Simulation summary

Formula; Space group; Case; Theory; Result
Ta2W5; R-3m, rhombohedral; -; r²SCAN; compression modulus 285 GPa
Cu2ZnSiTe3S; Cm, monoclinic; Co_Si defect; the study of a defect (r2SCAN, against HSE06's band edges); "energy of formation of the defect with the Fermi energy at the gap centre, in the growth limit that favours it 1.18 eV; formation energy of the defect on its preferred site (Fermi level at midgap, most favourable chemical potentials) 1.18 eV"
La3InTe2; Immm; -; r²SCAN; cell volume per atom 34.9 Å3/atom
Zr15OsO32; P1; -; r²SCAN; "density 6.08 g cm⁻³; energy above the convex hull of competing phases 32 meV atom⁻¹; cohesive energy E_c 7.38 eV atom⁻¹"
Sc5Te2; Cmcm; -; r2SCAN+rVV10; "γ (most stable face and termination) 0.56 J m-2; work function of the most stable termination of the lowest-energy surface 3.71 eV"
ordered MgTe0.5S0.5; I-42d, tetragonal; -; derived from HSE06, and from the study of doping limits (r2SCAN+rVV10, against HSE06's band edges); separation of the n-type and p-type Fermi-level pinning energies 3.40 eV
ordered Hg0.25Cd0.75Te; I-42m, tetragonal; Al_i defect; r2SCAN+rVV10; "relaxation volume Ω_rel of an interstitial aluminum atom 27.5 Å³; net cell magnetic moment change ΔM for one added Al atom 0.00 μ_B"
Zr5N6; C2/m, monoclinic; (131) facet; LDA; WF 3.08 eV